compound  space group  case  theory  remark  density of states within about 0.2 eV of the Fermi level [states/eV per atom]  spin polarisation near the Fermi level [%]  largest spin moment on one atom [μB]
VSiSb(100)  P4/nmm, tetragonal  8.8 Å thin film  MVS  doubtful  0.523  -21.20  1.620